Calculated properties

formula & case & method & remark & initial-state O 1s binding-energy shift (relative to its element's mean in the defect-free film) [eV] & initial-state O 1s binding-energy shift (relative to the same atom without the defect) [eV] \\
\hline
amorphous In-Ga oxide (In:Ga = 1:5) & O atom (bonded to 3 Ga; 3.39 Å from the defect) at interstitial H (charge +1; as a hydroxyl; nearest metals Ga at 2.3 Å, Ga at 2.5 Å, In at 2.8 Å, Ga at 2.8 Å and In at 3.3 Å) & r²SCAN & not checked against measurements; a learned potential made the glass; includes a lasting rearrangement of the glass; without the cell's charged background, about 0.2 eV higher per unit of positive charge; with the core hole its sign may differ & -0.08 & -0.15 \\
amorphous In-Ga-O with In:Ga = 1:2 & O atom (bonded to 3 In and 1 Ga; 3.86 Å from the defect) at interstitial H (charge -1; as a hydroxyl; nearest metals Ga at 2.4 Å, In at 2.6 Å, Ga at 2.7 Å, Ga at 2.8 Å and Ga at 3.1 Å) & r²SCAN & not checked against measurements; a learned potential made the glass; metals trap two of the electrons, and in HSE06 such forms are almost never as stable as charge +1; includes a lasting rearrangement of the glass; without the cell's charged background, about 0.2 eV higher per unit of positive charge; with the core hole its sign may differ & 0.14 & -0.09 \\
amorphous In-Zn oxide (In:Zn = 5:1) & O atom (bonded to 2 In and 2 Zn; 3.49 Å from the defect) at interstitial H (charge +1; as a hydroxyl; nearest metals Zn at 2.3 Å, Zn at 2.3 Å, In at 2.5 Å, In at 2.6 Å and In at 2.7 Å) & r²SCAN & not checked against measurements; a learned potential made the glass; without the cell's charged background, about 0.2 eV higher per unit of positive charge; with the core hole its sign may differ & -0.48 & 0.10 \\
amorphous In-Zn oxide (In:Zn = 1:2) & O atom (neighbours Zn at 1.99 Å (which has 4 O), Zn at 2.01 Å (4 O), Zn at 2.01 Å (4 O), In at 2.08 Å (4 O); 2.63 Å from the defect) at an O vacancy (charge 0; the missing O was bonded to 2 In and 1 Zn; nearest metals In at 1.6 Å, Zn at 1.6 Å, In at 2.1 Å, Zn at 2.9 Å and Zn at 3.2 Å) & r²SCAN & not checked against measurements; a learned potential made the glass; with the core hole its sign may differ & -0.08 & 0.36 \\
amorphous Ga-Zn-O with Ga:Zn = 2:1 & O atom (bonded to 2 Ga and 1 Zn; 3.70 Å from the defect) at an O vacancy (charge 0; the missing O was bonded to 3 Ga; nearest metals Ga at 1.4 Å, Ga at 2.2 Å, Ga at 2.8 Å, Zn at 3.3 Å and Ga at 3.3 Å) & r²SCAN & not checked against measurements; a learned potential made the glass; with the core hole its sign may differ & 0.36 & 0.06 \\
amorphous In-Ga oxide (In:Ga = 3:1) & O atom (bonded to 3 In; 3.54 Å from the defect) at an O vacancy holding one H (charge -1; as H on metal; the missing O was bonded to 3 In and 1 Ga; nearest metals Ga at 1.7 Å, In at 1.9 Å, In at 2.4 Å, In at 2.5 Å and In at 3.6 Å) & r²SCAN & not checked against measurements; a learned potential made the glass; it may ionize in a larger cell; metals trap two of the electrons, and in HSE06 such forms are almost never as stable as charge +1; without the cell's charged background, about 0.2 eV higher per unit of positive charge; with the core hole its sign may differ & -0.44 & -0.09 \\